Calculations on a Si–Ta defect pair (Si<sub>Hf</sub>–Ta<sub>Hf</sub>) in o-hafnium dioxide in Pca2<sub>1</sub> with DFT (r2SCAN) (remark: some electrons of Si_Hf–Ta_Hf(-6) may be the host's own; Si_Hf–Ta_Hf(-6) may not be converged; the host may rearrange around Si_Hf–Ta_Hf(-6); some electrons of Ta_Hf(-4) may be the host's own) yield a binding energy of the complex (positive if bound) for (Si<sub>Hf</sub>-Ta<sub>Hf</sub>) (q = -6) from Si<sub>Hf</sub> (q = -2) + Ta<sub>Hf</sub> (q = -4) of -0.69 eV.